Computed values

## YSc₂In₃Te₆ (C2/m, monoclinic)
SG4 results
calculated E_gap (HOMO-LUMO): 0.000 eV

## alpha-Cu3V2O8 (P-1), W substituting for V, 1 in 4
DFT-HSE06 results
calculated E_gap (HOMO-LUMO): 0.316 eV
net spin magnetisation per cell: 5 μ_B
maximum local spin moment: 0.752 μ_B

## In3As2Sb (Pmm2), neutral In vacancy (site 3 of 4), 24-atom cell
DFT-HSE06 results
calculated E_gap (HOMO-LUMO): 0.000 eV

## hexagonal WO3 (P6/mmm), Mn substituting for W, 1 in 6
DSH results
remark: doubtful: the k-mesh, or the interpolation on it, may be too coarse
calculated E_gap (HOMO-LUMO): 0.456 eV

## SrMgGe (Pnma), Sb substituting for Ge, 1 in 8
DFT-PBEsol results
calculated E_gap (HOMO-LUMO): 0.000 eV

## RbVN2 (Fd-3m), neutral N vacancy, 32-atom cell
PBE0 results
calculated E_gap (HOMO-LUMO): 0.000 eV

## ordered Ge₀.₆Si₀.₄ (I4₁/amd, tetragonal), neutral interstitial Ge (Geᵢ), 30-atom host supercell
DFT-HSE06 results
calculated E_gap (HOMO-LUMO): 0.118 eV

## Li2VGeO5 (P4/nmm), Pb substituting for Ge, 1 in 4
HSEsol results
calculated E_gap (HOMO-LUMO): 2.192 eV
net spin magnetisation per cell: 2 μ_B
maximum local spin moment: 0.774 μ_B

## GeS2 (Fdd2), Rh substituting for Ge (site 2 of 2), 1 in 12
DFT-HSE06 results
calculated E_gap (HOMO-LUMO): 1.199 eV
net spin magnetisation per cell: 1 μ_B
maximum local spin moment: 0.392 μ_B

## monazite-type BiPO4 (P21/c), Si substituting for P, 25% Si
DFT-r2SCAN results
calculated E_gap (HOMO-LUMO): 0.000 eV

## HgZnSeTe (R3m, rhombohedral), Tl-on-Hg substitution (Tl(Hg)) (next to 3 Se and 1 Te), 1 of 8 replaced
SOGGA results
calculated E_gap (HOMO-LUMO): 0.000 eV

## In₆NP₃As₂ (Pm, monoclinic), Sn-on-In substitution (Sn(In)) (site 2 of 6), 1 of 12 replaced
DFT-HSE06 results
calculated E_gap (HOMO-LUMO): 0.000 eV